First-principles data

According to r²SCAN+rVV10, HgPO3Cl (P21) has a magnetization M of 0.00 μB per atom.

According to r²SCAN+rVV10, from the optical spectrum, NaSnSe2 (R-3m, no. 166) has a Drude plasma energy ħω_p of 3.21 eV.

According to r²SCAN with independent particles and HSE06's gap, corundum (alumina) has an Abbe's number of 94.6.

According to PBEsol, LiRuCuSi (F-43m) has a mass density of 7.22 g/cc and a D(E_F) of 0.37 per eV per atom.

According to PBEsol, purple gold (AuAl2) has a fully quasi-harmonic average linear thermal expansivity at 300 K using the PBEsol functional of 11.1 10⁻⁶/K, a magnitude ratio of negative to positive mode contributions to the CTE at 300 K (PBEsol) of 0.0 % and a PBEsol thermal expansion mismatch with 21 × 10⁻⁶/K (average linear coefficient at 300 K) of 10.5 10⁻⁶/K.

At the DD-r²SCANH with spin-orbit coupling level, CsClF (I4/mmm, no. 139) shows a smallest vertical gap relative to the band gap E_g, both from DD-r2SCANH of 0.01 eV.

At the Boltzmann equation in r²SCAN level, KRhO2 (R-3m, no. 166) (temperature: 300, grain: 20) shows a κ_l,avg (300 K, phonon BTE, r2SCAN) of 34.94 W/m·K, a minimum principal component of κ_ph(300 K) from the BTE at the r²SCAN level of 11.33 W/m·K, an anisotropy factor κ_lat(max)/κ_lat(min) at T = 300 K from the BTE with the r2SCAN meta-GGA of 4.12, an average phonon broadening relative to mode frequency at 300 K from the BTE with the r2SCAN functional of 0.5 %, a coherence fraction κ_C/(κ_P + κ_C) at 300 K from r2SCAN BTE calculations of 0.0 % and a phonon thermal conductivity for 20 nm grains at 300 K calculated with r2SCAN of 11.7 W/m·K.

According to at 0 K, r²SCAN, K2MoO3(TeO3) (R3m) has a max. clamped EO coefficient r_ij of 17.48 pm/V, a maximum clamped electro-optic figure of merit n³r of 135.3 pm/V and a highest ratio of constant-strain n³r to relative permittivity along the field of 11.63 pm/V.

According to r²SCAN, averaged at 300 K, orthorhombic lanthanum chromite has an average hole effective mass of 5.25 m₀.

According to r²SCAN, magnesium cyanamide (MgCN2) (P6_3/mmc, no. 194) has an electronic part of the relative permittivity (ε_el) of 3.21, a min. optical phonon freq. (Γ point) of 37 cm^-1 and a highest zone-centre phonon wavenumber with the longitudinal-optical (LO) correction of 2286 cm^-1.

According to an independent-particle absorption spectrum (r²SCAN+rVV10, shifted to HSE06's gap), GaAl2AsSe3 (Cm) has a Δn(589 nm) of 0.098, a refractive index n (λ = 589 nm) of 2.78 and a theoretical offset of the absorption edge above E_g of 0.53 eV.

According to r²SCAN+rVV10, PbLa2S4 (P-4) (remark: without LO-TO splitting) has a highest Γ-point phonon frequency of 280 cm^-1.

According to LAK, LiMg8Ag7Sb8 (I-4m2) has a mass density of 5.63 g/cc.

At the r²SCAN level, MgAl2Te2S2 (R-3m, no. 166) shows a magnetization M of 0.00 μB per atom.

At the r²SCAN+U level, YNi2ScO6 (R3, no. 146) shows a magnetization M of 0.20 μB per atom.

According to PBEsol, Sc2InTi2N3 (P3m1, no. 156) has a ΔE_f of -1.62 eV atom⁻¹.